Computed values

monoclinic CdFr₂Po₄Th (No. 5) was studied in r2SCAN+rVV10, where its volume per atom equals 49.1 Å^3/atom.

Within r²SCAN, Li3NiGa2 (I41/amd) is found to have a volume per atom of 13.1 Å^3/atom.

Within HSE, Tl2CdSnTe4 (I-42m) is found to have a computed smallest direct gap of 0.93 eV.

Within GGA-PBE, tetragonal CrK₂MnSe₄ (No. 82) is found to have an E_form of -0.71 eV/atom.